1. Li2PbPdCl8 (P-1): r²SCAN+rVV10 shifted to the HSE06 gap refractive index n (λ → ∞) 2.23, ε_inf 4.97, index of refraction at 589 nm 2.65, Δn (long-wavelength limit) 0.098, Δn(589 nm) 0.405, direct absorption onset at α = 1 μm⁻¹ 1.73 eV
2. K3HSe (Pm-3m): r²SCAN+rVV10 shifted to the HSE06 gap refractive index n (λ → ∞) 1.85, ε_inf 3.44, index of refraction at 589 nm 1.93, Abbe coefficient 15, direct absorption onset at α = 1 μm⁻¹ 3.99 eV, calculated offset of the absorption onset above the band gap 0.01 eV